Q: What does r2SCAN meta-GGA give for CeYSeS in R3m, no. 160?
A: The energy of formation is -2.21 eV per atom.

Task: estimate the r2SCAN meta-GGA result for Mg2CrTi3S8 in R-3m, no. 166.
Answer: energy of formation -1.49 eV per atom

Task: estimate the r2SCAN+rVV10 result for C6H13Cl2NO5 in P21.
Answer: energy of formation -0.56 eV per atom

Task: estimate the r2SCAN meta-GGA result for BaZn2Hf2O7 in I4/mmm.
Answer: energy of formation -2.92 eV per atom

Task: estimate the r2SCAN meta-GGA result for RbAgCrO4 in P31c, no. 159.
Answer: energy of formation -1.64 eV per atom

Q: What does r2SCAN meta-GGA give for La2RhIn in Pnma, no. 62?
A: The energy of formation is -0.74 eV per atom.

Q: What does r2SCAN+rVV10 give for BaAg2SnTeS3 in P1?
A: The energy of formation is -0.83 eV per atom.

Q: What does r2SCAN+rVV10 give for Cs2CeTb2Se6 in C2/m?
A: The energy of formation is -1.99 eV per atom.

Task: estimate the r2SCAN+U result for copper(II) tantalate in Immm, no. 71.
Answer: energy of formation -2.65 eV per atom

Q: What does r2SCAN meta-GGA give for Y2Pt3CuGa4 in P-4m2, no. 115?
A: The energy of formation is -0.91 eV per atom.

Q: What does r2SCAN meta-GGA give for LaCuAs2 in Fmm2, no. 42?
A: The energy of formation is -0.99 eV per atom.

Q: What does r2SCAN meta-GGA give for Ba2EuRuO6 in C2/m?
A: The energy of formation is -2.55 eV per atom.

Q: What does r2SCAN meta-GGA give for indium antimonate in P21/c, no. 14?
A: The energy of formation is -1.72 eV per atom.

Q: What does r2SCAN meta-GGA give for TiCrFe in Amm2?
A: The energy of formation is 0.00 eV per atom.

Q: What does r2SCAN+rVV10 give for Nb2Te9 in P-1, no. 2?
A: The energy of formation is -0.33 eV per atom.

Task: estimate the r2SCAN meta-GGA result for Zr3Pt2CuAl3 in P-62m.
Answer: energy of formation -0.89 eV per atom